[r2SCAN+rVV10] Y6AuBi2 (P-62m): μ_0M = 0.24 T, spin polarisation at the Fermi level = 34 %